* Pa₂AmO₆ (P-3m1): r2SCAN mean atomic volume 13.7 Å3/atom
* Ca10Al6Ge9 (R-3m): r2SCAN bulk-to-shear modulus ratio 1.32, longitudinal speed of sound 5.53 km s⁻¹, shear-wave speed cs 3.40 km s⁻¹, average elastic wave velocity vm 3.75 km s⁻¹, Debye temperature 390 K, κph,min 0.84 W m-1 K-1
* KAgSn₂Cl₆ (P1): r2SCAN+rVV10 density of states effective mass for electrons 1.8 m_0, effective DOS Nc (T = 300 K) 5.9e+19 cm^-3, E_CB2 − E_CB1 0.13 eV, hole effective mass mp* 1.4 m_0, m*_DOS,h 1.5 m_0, effective density of states in the valence band at room temperature 4.7e+19 cm^-3
* K₂MnZr₂S₆ (C2/m): r2SCAN+rVV10 net magnetic moment μ 0.00 μB/atom
* Sr₂ZnNbO₆ (R-3): HSE06 calculated spin-resolved band gap (one channel) 5.50 eV
* C₁₃H₁₄ClN₅ (P-1): r2SCAN+rVV10 ΔE_hull 270 meV per atom, crystal binding energy relative to isolated atoms 4.80 eV per atom, density ρ 1.55 g/cc
* AgBi(CO3)2 (C2/c): r2SCAN E(VB) − E(VB−1) 0.00 eV
* Hf2MoO6 (P-1): r2SCAN+U average Bader volume of Hf 9.8 Å3, average Bader volume of Mo 10.9 Å3, average Bader volume of O 11.7 Å3
* CaCu₂Al₂ (I4/mmm): r2SCAN ε2^inter(0.5 eV) 52, ε2^inter(0.75 eV) 29, ε2^inter(1 eV) 26, ε2^inter(1.25 eV) 29, ε2^inter(1.5 eV) 15, ε2^inter(2 eV) 15
* Y₃Cu₄Ag₂ (C2/m): r2SCAN unscreened Drude plasma energy 4.66 eV, unscreened plasma energy (minimum over polarisation directions) 3.62 eV, lowest plasmon energy 5.06 eV, localised surface plasmon Q factor (−ε1/ε2) for 633 nm light 1.4, fraction of incident sunlight absorbed by an opaque specimen 30 %, luminous transmittance T_lum for a 10 nm thin film 46 %
* SrZn₁₁Al (C2/m): r2SCAN real part of the dielectric constant at a wavelength of 633 nm -23, Im(ε) at 633 nm 37
* Li₃Ni₃O₃F₅ (Cm): r2SCAN+U me* 1.60 m_0